Simulation summary

amorphous InGaZnO4 of low density (5.24 g/cm³), Zn atom (bonded to 4 O; 2.14 Å from the defect) at an O vacancy holding one H (charge +1; as H on metal; the missing O was bonded to 1 Ga and 2 Zn; nearest metals Ga at 1.6 Å, Zn at 2.0 Å, Zn at 2.1 Å, Zn at 3.4 Å and Ga at 3.6 Å) by LAK on r2SCAN geometries (remark: such values missed their lab check; a learned potential made the glass) → C_Q(⁶⁷Zn) 29.7 MHz